Calculated properties

HfGeSi (Fdd2)
functional: r²SCAN+rVV10
DOS within ~0.2 eV of EF: 0.306 states/eV per atom

α-Zr (P63/mmc), +2.25% shear strain between [0001] and [1-100]
functional: WC
DOS within ~0.2 eV of EF: 1.044 states/eV per atom
Fermi-surface average of vF: 3.176 10⁵ m/s

NiCoFe₂ (P3m1, #156)
functional: PBEsol
DOS within ~0.2 eV of EF: 1.760 states/eV per atom
Fermi-surface average of vF: 2.126 10⁵ m/s

Ni₅PtFeMn (Pmm2, #25), using the MnFeCoNi₅ cell parameters
functional: PBE
DOS within ~0.2 eV of EF: 0.805 states/eV per atom
spin polarization P close to the Fermi level: -16.75 %
highest spin magnetic moment among all atomic sites: 3.114 μ_B

Sn₂Ni₃Mn₃ (Amm2, #38), (001) biaxial strain, ε = +1.2%
functional: PBEsol
DOS within ~0.2 eV of EF: 0.896 states/eV per atom
spin polarization P close to the Fermi level: -11.13 %
highest spin magnetic moment among all atomic sites: 2.295 μ_B
energy relative to the unstrained structure: 2.601 meV atom⁻¹
mean in-plane normal stress in the tension-positive convention: 2.597 GPa

PbNbS₂ (P6₃/mmc, #194)
functional: r²SCAN+rVV10
DOS within ~0.2 eV of EF: 0.320 states/eV per atom

RuNiGe4 (R-3m), +3% biaxial strain in the (11-20) plane, other dimensions held
functional: r2SCAN
DOS within ~0.2 eV of EF: 0.487 states/eV per atom

FePSe3 (R-3)
functional: LDA
remark: doubtful
DOS within ~0.2 eV of EF: 0.582 states/eV per atom

Al₃Ti (C2/m, #12)
functional: PBE
DOS within ~0.2 eV of EF: 0.541 states/eV per atom

GaAuSTe (Fmmm, #69), at 1 GPa
functional: PBEsol
DOS within ~0.2 eV of EF: 0.595 states/eV per atom

TiGe2TaO6 (Fm-3m)
functional: PBE
DOS within ~0.2 eV of EF: 0.455 states/eV per atom

Bi₂NdO₄Br (P4/mmm, #123)
functional: PW91
remark: doubtful
DOS within ~0.2 eV of EF: 1.861 states/eV per atom
spin polarization P close to the Fermi level: 98.77 %

Ni4SiGe3 (Cm), -1.6% uniaxial strain along [100]
functional: PBEsol
DOS within ~0.2 eV of EF: 0.376 states/eV per atom
energy relative to the unstrained structure: 1.767 meV atom⁻¹
uniaxial stress σ (positive in tension): -2.746 GPa

MoNbCN (P3m1, #156), +1.5% [0001] uniaxial strain
functional: LDA
DOS within ~0.2 eV of EF: 0.364 states/eV per atom
Fermi-surface average of vF: 3.199 10⁵ m/s

GaInAu₂O₄ (C2/m, #12)
functional: LDA
DOS within ~0.2 eV of EF: 0.138 states/eV per atom

In2AuSb3 (Imm2), on the lattice of In2GaSb3
functional: r2SCAN
DOS within ~0.2 eV of EF: 0.515 states/eV per atom

BiAuCs₂Br₆ (P4/mmm, #123), at 4 GPa
functional: PBE
remark: doubtful
DOS within ~0.2 eV of EF: 0.149 states/eV per atom

CdCoSb₂S₂ (Pm, #6), (001) biaxial strain, ε = -3%
functional: r2SCAN
DOS within ~0.2 eV of EF: 0.189 states/eV per atom

In₂CaSi₂ (P4mm, #99), (001) biaxial strain, ε = -1%
functional: rSCAN
remark: doubtful
DOS within ~0.2 eV of EF: 0.135 states/eV per atom

Nb₃Zr₂C₂N₃ (I4mm, #107), (100) biaxial strain, ε = +1.5%
functional: r2SCAN
DOS within ~0.2 eV of EF: 0.348 states/eV per atom
energy relative to the unstrained structure: 8.308 meV atom⁻¹
mean in-plane normal stress in the tension-positive convention: 7.314 GPa

FeAl₃ (Pm3̄m, #221)
functional: PBE
remark: doubtful
DOS within ~0.2 eV of EF: 0.744 states/eV per atom
Fermi-surface average of vF: 3.678 10⁵ m/s

ReMoSe₄ (Cm, #8), using the MoReTe₄ cell parameters
functional: r²SCAN+D3(BJ)
DOS within ~0.2 eV of EF: 0.448 states/eV per atom

Al₂IrCo (Fm3̄m, #225)
functional: PBE
DOS within ~0.2 eV of EF: 0.416 states/eV per atom
Fermi-surface average of vF: 3.381 10⁵ m/s
free-carrier plasma energy averaged over all directions: 4.250 eV
product of resistivity and electron mean free path, averaged over directions: 16.15 10⁻¹⁶ Ω m²

NiPtFeMn (Pmmm, #47), (100) biaxial strain, ε = -1%
functional: PBEsol
remark: not the ground state
DOS within ~0.2 eV of EF: 1.152 states/eV per atom
spin polarization P close to the Fermi level: 25.92 %
highest spin magnetic moment among all atomic sites: 2.633 μ_B
energy relative to the unstrained structure: 2.269 meV atom⁻¹
mean in-plane normal stress in the tension-positive convention: -2.936 GPa

NbO₂ (P4₂/mnm, #136), using the TiO₂ cell parameters
functional: PBEsol
DOS within ~0.2 eV of EF: 0.598 states/eV per atom

NiPdGeSi (Pmn2₁, #31), (001) biaxial strain, ε = +4.5%
functional: PBE
DOS within ~0.2 eV of EF: 0.296 states/eV per atom
energy relative to the unstrained structure: 32.69 meV atom⁻¹
mean in-plane normal stress in the tension-positive convention: 6.963 GPa

MoVTiN₃ (P3m1, #156), at 2 GPa
functional: LDA
DOS within ~0.2 eV of EF: 0.501 states/eV per atom

cubic perovskite MnLaO₃
functional: vdW-DF-cx
DOS within ~0.2 eV of EF: 0.235 states/eV per atom
spin polarization P close to the Fermi level: -25.83 %
highest spin magnetic moment among all atomic sites: 3.269 μ_B
experiment: MnLaO3 (perovskite, Pnma): ordered moment 3.9 μB (for Mn)

Au2CuSn (Pmm2)
functional: PBE
DOS within ~0.2 eV of EF: 0.286 states/eV per atom

B2 AlNi, +1.6% equibiaxial strain in (110), other strain components zero
functional: PBEsol
DOS within ~0.2 eV of EF: 0.423 states/eV per atom
Fermi-surface average of vF: 7.270 10⁵ m/s
energy relative to the unstrained structure: 7.172 meV atom⁻¹
mean in-plane normal stress in the tension-positive convention: 6.054 GPa

LiRhGa2 (Fm-3m)
functional: revPBE
DOS within ~0.2 eV of EF: 0.405 states/eV per atom
Fermi-surface average of vF: 7.933 10⁵ m/s

ZnFeO₂ (P6̄m2, #187)
functional: LDA
remark: not the ground state
DOS within ~0.2 eV of EF: 0.687 states/eV per atom
Fermi-surface average of vF: 1.806 10⁵ m/s
spin polarization P close to the Fermi level: -87.34 %
highest spin magnetic moment among all atomic sites: 3.431 μ_B